DFT results

According to PBE+D3(BJ), trigonal ordered W₀.₅Mo₀.₅SeTe in P3m1 (P = 1.5 GPa) has a hole effective mass (harmonic mean over directions) of 0.977 m_e.
At the PBE level, trigonal Y₃Sc₂AlN₆ in P3m1 (remark: doubtful: the gap is so narrow that the bands may be inverted) shows a hole effective mass (harmonic mean over directions) of 0.408 m_e.